Calculated properties

hexagonal Ta3Cr3BeP2 (P-62m) / DFT-r2SCAN / volumetric mass density: 10.98 g cm⁻³ / formation energy with respect to competing phases: 60 meV per atom / cohesion energy: 5.48 eV/atom / total DOS at the Fermi energy: 0.51 per eV per atom